First-principles data

Q: What does r2SCAN give for Be on Mo's site in amorphous MoN (mean over sites) (remark: a learned potential made the glass)?
A: The magnetic moment of Be is 0 μ_B and the distance between Be and the closest atom is 1.67 Å.